Calculated properties

[DFT-HSE06] ThCs2H2S4 in P-1, no. 2, (110) surface, 13.1 Å thick layer: surface energy σ = 0.30 J/m²
[DFT-r2SCAN] SnPtCa in P-62m, no. 189, (10-10) surface, 19.1 Å thick layer: surface energy σ = 0.98 J/m²
[MACE-MPA-0 (machine-learned potential)] AlBa2SiP in P21/m, no. 11, (010) surface, 13.0 Å thick layer: surface energy σ = 0.64 J/m²
[PET-MAD-S 1.6 (machine-learned potential)] Ga2CuPdCa in I-4m2, no. 119, (100) surface, 6.4 Å thick layer: surface energy σ = 1.11 J/m²
[DFT-PBEsol] MoNb3CN2 in Immm, no. 71, (010) surface, 10.9 Å thick layer: surface energy σ = 1.95 J/m²
[HISS] TiZrAs in I4/mmm, no. 139, (100) surface, 5.6 Å thick layer (remark: doubtful: it includes the strain energy of another functional's geometry): surface energy σ = 2.16 J/m²
[DFT-HSE06] Zn2MgSe2Te in Cm, no. 8, (010) surface, 6.2 Å thick layer: surface energy σ = 0.38 J/m²
[DFT-PBEsol] Al5Ni2CoRu2 in P4mm, no. 99, (110) surface, 4.2 Å thick layer: surface energy σ = 2.34 J/m²
[HISS] Ag2W5 in C2/m, no. 12, (110) surface, 8.7 Å thick layer (remark: doubtful: it includes the strain energy of another functional's geometry): surface energy σ = 3.12 J/m²
[r2SCAN+D3(BJ)-ATM] CuBO2 in I-42d, no. 122, (110) surface, 15.2 Å thick layer: surface energy σ = 0.72 J/m²
[MACE-MPA-0 (machine-learned potential)] SrLaCu2Sb2 in P-3m1, (11-20) surface, 4.4 Å film: surface energy σ = 0.77 J/m²
[r2SCAN+rVV10] PdRbF6 in R-3m, no. 166, (11-20) surface, 3.9 Å thick layer: surface energy σ = 0.20 J/m²
[DFT-HSE06] HgGeS in P3m1, no. 156, (11-20) surface, 10.7 Å thick layer (remark: doubtful: it includes the strain energy of another functional's geometry): surface energy σ = 0.18 J/m²
[DFT-r2SCAN] AlZrSc in I4mm, no. 107, (100) surface, 11.0 Å thick layer: surface energy σ = 1.78 J/m²
[DFT-HSE06] BaSi in Pnma, no. 62, (010) surface, 8.1 Å thick layer (remark: doubtful: it includes the strain energy of another functional's geometry): surface energy σ = 0.59 J/m²
[DFT-PBEsol] GaZnCa6 in I4/mmm, no. 139, (100) surface, 5.2 Å thick layer: surface energy σ = 0.59 J/m²
[DFT-PBEsol] TlInTiF6 in Cm, (010) surface, 6.0 Å film: surface energy σ = 0.10 J/m²
[WC] Pd2Ca2Sr in P4/mbm, no. 127, (100) surface, 15.8 Å thick layer (remark: doubtful: it includes the strain energy of another functional's geometry): surface energy σ = 0.84 J/m²
[DFT-HSE06] V2Ti2HfN5 in I4/mmm, no. 139, (110) surface, 6.3 Å thick layer (remark: doubtful: it includes the strain energy of another functional's geometry): surface energy σ = 1.21 J/m²
[DFT-PBEsol] CrMo4Ta3 in P4/mmm, no. 123, (110) surface, 11.1 Å thick layer: surface energy σ = 2.94 J/m²
[MACE-MPA-0 (machine-learned potential)] NiPd2F8 in C2/m, no. 12, (100) surface, 13.4 Å thick layer (remark: not the ground state): surface energy σ = 0.99 J/m²
[r2SCAN+rVV10] Ga2SiSe in I-42d, no. 122, (110) surface, 8.0 Å thick layer: surface energy σ = 0.85 J/m²
[DFT-HSE06] GaIn6Mg5 in Immm, no. 71, (001) surface, 20.2 Å thick layer (remark: doubtful: it includes the strain energy of another functional's geometry): surface energy σ = 0.61 J/m²
[r2SCAN+SOC] cubic InP in F-43m, no. 216, (110) surface, 14.5 Å thick layer (remark: doubtful: it includes the strain energy of another functional's geometry): surface energy σ = 0.73 J/m²; vs experiment: surface energy = 0.86 J/m² (single crystal, (110) face, indentation bend fracture)
[DFT-HSE06] Al2Ga2YLa in P-3m1, no. 164, (11-20) surface, 8.6 Å thick layer (remark: doubtful: it includes the strain energy of another functional's geometry): surface energy σ = 1.31 J/m²
[PET-OMat-S (machine-learned potential)] Ga4Fe4Y3 in I-43m, no. 217, (001) surface, 3.6 Å thick layer: surface energy σ = 1.43 J/m²
[DFT-r2SCAN] ordered In0.75Al0.25Sb in P3m1, no. 156, (11-20) surface, 4.5 Å thick layer: surface energy σ = 0.37 J/m²
[PET-OMat-S (machine-learned potential)] CuCoHf2Ge2 in P3m1, no. 156, (11-20) surface, 8.1 Å thick layer: surface energy σ = 1.72 J/m²
[r2SCAN+SOC] LaRhIn2 in Cmcm, (001) surface, 15.8 Å film (remark: doubtful: it includes the strain energy of another functional's geometry): surface energy σ = 1.16 J/m²
[PBEsol+D3(BJ)] Na5HCl4 in I4/mmm, no. 139, (100) surface, 7.8 Å thick layer (remark: doubtful: it includes the strain energy of another functional's geometry): surface energy σ = 0.49 J/m²
[DFT (LDA)] Al2InP2Sb in Imm2, no. 44, (100) surface, 12.3 Å thick layer (remark: doubtful: it includes the strain energy of another functional's geometry): surface energy σ = 0.71 J/m²
[r2SCAN+rVV10] CoCu2Al4 in C2/m, (001) surface, 8.0 Å film: surface energy σ = 1.27 J/m²